Calculated properties

According to DFT-PBE, Sc6AlN7 (C2/m) has an a-axis lattice constant of 9.957 Å, a lattice parameter b of 4.480 Å, a c of 7.042 Å, a mass per unit volume of 4.216 g/cc, an average nearest-neighbor distance ⟨d<sub>NN</sub>⟩ of 2.191 Å and a cell angle beta (conventional cell) of 98.15 degrees.